DFT results

vdW-DF-C09 run on Ge4SnSiN8 (R3m, rhombohedral) finished: formation energy = -0.30 eV/atom